Computed values

At the r2SCAN ΔSCF on HSE06 geometries level, a Si atom (bonded to 4 Si at 2.34 to 2.38 Å; 2.7 Å from the defect's centre; 1.8 Å into the Si from the Si/SiO2 interface at the channel's upper face) at interstitial H (charge -1; 0.9 Å into the Si from the Si/SiO2 interface at the channel's upper face) in a stack of Si(001)/SiO2/HfO2 stack (remark: atoms' shifts narrowly missed their lab check; one small model of the interface; the frozen core made Si's shifts 12% too large in test molecules) shows a Si 2p BE shift (zero at the mean line inside defect-free Si) of -0.86 eV. According to PBE0-D3(BJ)//ωB97X-D3(BJ), the gas-phase oxidative addition CoCl2 + CH3CH2I → Co(C2H5)Cl2I (remark: the same calculation in ωB97M-V missed its lab check on activation energies; backside and radical paths weren't searched) has an enthalpy of the doublet transition state relative to the separated reactants at 298 K of 142.3 kJ/mol. At the HSE06//r2SCAN+rVV10 level, one Ga atom adsorbed on Si(111) with each topmost Si atom capped by a single F (remark: the same calculation in r2SCAN+rVV10 missed its lab check on barriers; the program warned about an electronic state; an idealized termination) shows a hopping diffusion barrier E_hop along the lowest-barrier direction of 0.088 eV. According to r2SCAN+rVV10, the reaction P(SiH3)3(g) + Cl* → P(SiH3)2* + SiH3Cl(g) (exchange with a surface group; the two bonds swap partners) at a surface Ge atom on chlorine-passivated germanium (001) surface with 2×1 periodicity (2.56 nm² cell) has a product-state bond length of the newly formed P–Ge bond of 2.29 Å. At the r2SCAN+rVV10 level, Ca-Si co-doped wurtzite GaN with 16.7% Ca and 16.7% Si on the cation sites ((0001) film at 0% biaxial strain, one quasi-random Ga32Ca8Si8N48 cell, single domain) (remark: not checked against measurements) shows a C11 of 282 GPa, a C12 of 125 GPa, a C13 of 100 GPa, a C33 of 289 GPa and a C44 of 76 GPa. At the r2SCAN+rVV10 level, Sr-doped antipolar orthorhombic Pbca ZrO2 with 6.25% Sr on the cation sites and 3.12% charge-compensating O vacancies on the O sites (clamped to the polar phase's (001) plane at +2% biaxial strain, in its own lowest orientation, one quasi-random Zr30Sr2O62 cell) (remark: not checked against measurements) shows a shortest pseudocubic lattice parameter of 5.000 Å, an intermediate-length cell edge in the pseudocubic setting of 5.168 Å and a longest edge of the pseudocubic cell of 5.399 Å. At the rev-vdW-DF2 level, Sc on Hf's site in free-standing monolayer 1T-HfS2 (remark: depends on the cell's size; not checked against measurements) shows a formation energy when neutral (from hcp Sc and hcp Hf) of 0.45 eV. At the r2SCAN level, platinum at the Mo(110)//bcc Ta(110) coincidence interphase boundary (one solute atom per 0.63 nm², matched at 9:8 surface cells, rotated by 19.5°, Ta strained by 1.1% and 1.1%) (remark: not checked against measurements; an idealized interface, with no sites tried inside the Ta; an atom of the conductor has entered the other material) shows a free-surface segregation energy of a substitutional solute in molybdenum, segregated to the Mo fracture surface (negative if bound) of -2.04 eV. At the PBEsol ΔSCF on r2SCAN+rVV10 geometries level, a Ti atom (bonded to 4 Cl, and to 2 N of the surface) of intact adsorbed TiCl4 on AlN(10-10), with one NH2 on each top Al and one H on each top N (coverage 1.08 per nm²) (remark: not checked against measurements; less sure, as electrons probably drifted into a level that the hole pulls down; less sure for a transition metal in a compound) shows a Ti 2p3/2 BE shift from Ti with 4 bonded Cl neighbors in TiCl4 vapor of -3.19 eV. According to r2SCAN, an O atom (bonded to 3 Ga and 1 Zn; 2.88 Å from the defect) at interstitial H (charge -1; as H on metal; nearest metals Ga at 1.6 Å, Ga at 2.1 Å, In at 3.1 Å, Ga at 3.3 Å and Ga at 3.4 Å) in amorphous In-Ga-Zn oxide (In:Ga:Zn = 1:4:1) (remark: such values missed their lab check; a learned potential made the glass; usually not the lowest form at this charge; includes a lasting rearrangement of the glass) has a C_Q (e²qQ/h) of ¹⁷O of 2.86 MHz and a quadrupole asymmetry parameter η of 0.16. According to PBE0-D3(BJ)//ωB97X-D3(BJ), the gas-phase dissociative ionization e⁻ + Ti(OtBu)4 → Ti(OtBu)3⁺ + OtBu + 2 e⁻ (remark: not checked against measurements) has a 0 K thermochemical limit for the reaction of 10.26 eV. At the r2SCAN level, an O atom (bonded to 1 In, 1 Ga and 1 Zn; 2.86 Å from the defect) at an O vacancy with one H 2.4 Å away (charge -1; as H on metal; the missing O was bonded to 3 In and 1 Ga; the metals nearest to the vacant site are Ga at 1.4 Å, In at 1.9 Å, In at 2.1 Å, In at 2.5 Å and Ga at 3.4 Å) in InGaZnO4 in the amorphous state (remark: not checked against measurements; a learned potential made the glass; it may ionize in a larger cell; metals trap two of the electrons, and in HSE06 such forms are almost never as stable as charge +1; without the cell's charged background, about 0.2 eV higher per unit of positive charge; with the core hole its sign may differ) shows an initial-state O 1s core-level shift (CLS) from the mean O binding energy in the defect-free film of -0.42 eV and an initial-state chemical shift of the O 1s XPS binding energy from the same atom's defect-free value of -0.09 eV. At the PBEsol on HSE06 geometries level, a B–F defect pair (B_{Mg}–F_{O}) in rock-salt magnesia (charge -1, spin 1/2, about Cs symmetry, nucleus: B with 1 O at 1.41 Å and 3 Mg at 2.25 to 2.50 Å, part of the defect and with the most spin) shows a ¹¹B Fermi contact term A_iso of 193 MHz, a b(¹¹B) (A∥ = a + 2b) of 38.8 MHz, a CQ(¹¹B) of 3.75 MHz and a ∫(ρ↑ − ρ↓) dV over the atom's Voronoi cell of 0.596 electrons. At the DD-PBE0 on HSE06 geometries level, an oxygen divacancy (V_{O}–V_{O}) in monoclinic gallium(III) oxide (charge +1, spin 1/2, on the O site with 3 Ga at a mean 1.91 Å and the O site with 3 Ga at a mean 1.87 Å, about C1 symmetry, nucleus: Ga with 5 O at 1.90 to 2.03 Å, 3.42 Å from the atom with the most spin) (remark: this charge is never the stable one) shows a CQ(⁶⁹Ga) of 26.7 MHz and a ∫(ρ↑ − ρ↓) dV over the atom's Voronoi cell of 0.033 electrons. According to r2SCAN on PBEsol geometries, In randomly substituted for Si in titanium disilicide (TiSi2) (space group Fddd) (2.9 per 100 lattice sites, or 4% of the Si sites) has a density of states at the Fermi level of 0.37 states/(eV atom). At the r2SCAN level, an H atom (neighbours Ga at 1.74 Å (which has 3 O), Ga at 1.76 Å (3 O); nearest O at 2.65 and 2.70 Å) at an O vacancy holding one H (charge +1; as H on metal; the missing O was bonded to 1 In and 2 Ga; nearest metals Ga at 1.9 Å, Ga at 1.9 Å, In at 2.4 Å, In at 3.4 Å and Ga at 3.5 Å) in amorphous In-Ga-O with In:Ga = 1:1 (remark: such values missed their lab check, which had only other elements; a learned potential made the glass; the sign means little, as η is near 1) shows a ²H quadrupole coupling constant C_Q of 0.045 MHz and a quadrupole asymmetry parameter η of 0.89.